Calculated properties

| compound | symmetry | case | functional | result |
|---|---|---|---|---|
| monoclinic ordered GaP0.25As0.25Sb0.5 | Cm | (010)-oriented surface, 4.1 Å thick film | DFT-PBEsol | average nearest-neighbor distance 2.406 Å; separation of the film's two opposite outermost atomic planes 3.031 Å; minimum interatomic distance 2.294 Å |
| Janus PtSSe | - | nanosheet, N = 2 layers | PBE+D3(BJ) | average nearest-neighbor distance 2.447 Å; vertical height h between the lowest and highest atoms 7.403 Å; average spacing between neighboring layers 4.857 Å |
| Pt2NiCd | C2/m | (010) surface, 4.1 Å film | DFT (LDA) | average nearest-neighbor distance 2.556 Å; separation of the film's two opposite outermost atomic planes 3.124 Å; minimum interatomic distance 2.270 Å |
| t-zirconia | - | (100)-oriented surface, 7.2 Å thick film | DFT-PBE | average nearest-neighbor distance 2.022 Å; separation of the film's two opposite outermost atomic planes 5.701 Å; minimum interatomic distance 2.006 Å |
| orthorhombic ordered PtGe0.5Si0.5 | Pmn2_1 | (100)-oriented surface, 5.4 Å thick film | DFT-PBEsol | average nearest-neighbor distance 2.411 Å; separation of the film's two opposite outermost atomic planes 3.766 Å; minimum interatomic distance 2.371 Å |
| α-tin monosulfide | Pnma | nanosheet, N = 3 layers | rev-vdW-DF2 | average nearest-neighbor distance 2.626 Å; vertical height h between the lowest and highest atoms 14.23 Å; average spacing between neighboring layers 5.661 Å |
| 1T-Li2MnO2 | - | (0001)-oriented surface, 5.2 Å thick film | DFT-PBEsol | average nearest-neighbor distance 1.993 Å; separation of the film's two opposite outermost atomic planes 3.815 Å; minimum interatomic distance 1.933 Å |
| orthorhombic ordered Ta0.5Nb0.5N | Imm2 | (100)-oriented surface, 4.4 Å thick film | DFT-PBEsol | average nearest-neighbor distance 2.091 Å; separation of the film's two opposite outermost atomic planes 2.798 Å; minimum interatomic distance 2.032 Å |
| magnesium oxide (MgO) | - | thin (10-10)-oriented layer, around 12 angstroms thick, outermost magnesium swapped out for zinc | DFT-PBEsol | average nearest-neighbor distance 1.992 Å; vertical height h between the lowest and highest atoms 10.01 Å; shortest interatomic distance between a substituted site and the remainder of the film 1.969 Å |
| trigonal TlAlPAs | P3m1 | (11-20)-oriented surface, 4.1 Å thick film | DFT-PBEsol | average nearest-neighbor distance 2.396 Å; separation of the film's two opposite outermost atomic planes 2.606 Å; minimum interatomic distance 2.321 Å |
| rhombohedral ordered Mg0.5Zn0.5Te | R3m | (11-20)-oriented surface, 8.8 Å thick film | DFT-PBEsol | average nearest-neighbor distance 2.638 Å; separation of the film's two opposite outermost atomic planes 7.371 Å; minimum interatomic distance 2.580 Å |
| KF | Fm-3m | (001) surface, 21.2 Å film | DFT-PBEsol | average nearest-neighbor distance 2.636 Å; separation of the film's two opposite outermost atomic planes 18.57 Å; minimum interatomic distance 2.620 Å |
| rhombohedral ordered In0.5Ga0.5Te | R-3m | (11-20)-oriented surface, 4.2 Å thick film | DFT-PBEsol | average nearest-neighbor distance 2.788 Å; separation of the film's two opposite outermost atomic planes 2.630 Å; minimum interatomic distance 2.667 Å |
| RuCuAl4 | I422 | (100) surface, 8.9 Å film | DFT-PBEsol | average nearest-neighbor distance 2.502 Å; separation of the film's two opposite outermost atomic planes 7.384 Å; minimum interatomic distance 2.478 Å |
| GaAl5P2As4 | Cm | (010) surface, 6.0 Å film | DFT-PBE | average nearest-neighbor distance 2.402 Å; separation of the film's two opposite outermost atomic planes 4.591 Å; minimum interatomic distance 2.343 Å |
| alpha-sodium disulfide | - | (10-10)-oriented surface, 17.5 Å thick film | DFT-PBEsol | average nearest-neighbor distance 2.471 Å; separation of the film's two opposite outermost atomic planes 15.39 Å; minimum interatomic distance 2.129 Å |